Simulation summary

[LDA] ScAlSe3 (P63/mmc) (remark: doubtful: it includes the strain energy of another functional's geometry): formation energy per atom = -1.15 eV per atom
[r²SCAN] SbTe (Fm-3m) (remark: doubtful: it includes the strain energy of another functional's geometry): formation energy per atom = 0.05 eV per atom
[PBEsol] Cd4Zn2SeS5 (P3m1): ρ_calc = 4.863 g/cc, mean nearest-neighbour distance = 2.438 Å, cell parameter a = 4.021 Å, lattice parameter c = 19.98 Å, average nearest-neighbor distance at the 4-coordinate Zn site = 2.389 Å
[rSCAN] HgPbAsBi (R3m) (remark: doubtful: it includes the strain energy of another functional's geometry): formation energy per atom = 0.17 eV per atom